DFT results

We ran PET-OMAD-S+D3(BJ) (machine-learned potential) on HfPtSSe3 (space group Cm) and found that its formation energy is -0.86 eV per atom.
We ran MACE-MPA-0+D3(BJ) (machine-learned potential) on Sc2Si4O11 (space group P-1) and found that its formation energy is -3.10 eV per atom.
We ran BEEF-vdW on copper bismuth sulfide (CuBiS2) (space group I-42d, No. 122) and found that its formation energy is -0.25 eV per atom. As measured, CuBiS2 (Pnma) has a formation enthalpy of -138.2 kJ/mol (298 K, EMF).
We ran BEEF-vdW on In3Ga4P3Sb4 (space group R3m, No. 160) and found that its formation energy is -0.12 eV per atom.
We ran rSCAN on aluminum nickel oxide (AlNiO3) (space group R3c, No. 161) (remark: doubtful: it includes the strain energy of another functional's geometry) and found that its formation energy is -2.22 eV per atom.
We ran PBEsol on calcium rhodium chloride (CaRhCl6) (space group R-3, No. 148) and found that its formation energy is -1.21 eV per atom.
When Ir2BC (space group P-6m2) is calculated with PBEsol, the formation energy is 0.47 eV per atom.
When Ti2AuAg intermetallic (space group Pmma, No. 51) is calculated with SCAN (remark: doubtful: it includes the strain energy of another functional's geometry), the formation energy is -0.37 eV per atom.
We ran LDA on zirconium niobium boride (Zr2NbB4) (space group Immm, No. 71) (remark: doubtful: it includes the strain energy of another functional's geometry) and found that its formation energy is -0.86 eV per atom.
When ordered Zr2.5Ti0.5GaC (space group Amm2, No. 38) is calculated with MACE-MPA-0 (machine-learned potential), the formation energy is -0.69 eV per atom.
We ran SCAN+rVV10 on Y4CGe2 (space group I4/mmm, No. 139) (remark: doubtful: it includes the strain energy of another functional's geometry) and found that its formation energy is -0.81 eV per atom.
When magnesium vanadium oxide (MgVO3) (space group Cmcm, No. 63) is calculated with AM05 (remark: doubtful: it includes the strain energy of another functional's geometry), the formation energy is -2.53 eV per atom.
When AgCuZnSnSe4 (space group P1, No. 1) is calculated with vdW-DF3-opt1 (remark: doubtful: it includes the strain energy of another functional's geometry), the formation energy is -0.32 eV per atom.
We ran PBEsol on InAl2NAs2 (space group P3m1, No. 156) and found that its formation energy is -0.19 eV per atom.
When ordered BaMg0.5Hg0.5As2 (space group I-4m2, No. 119) is calculated with rVV10 (remark: doubtful: it includes the strain energy of another functional's geometry), the formation energy is -0.66 eV per atom.
We ran PBEsol on CaYZn2Ga2 intermetallic (space group P-3m1, No. 164) and found that its formation energy is -0.53 eV per atom.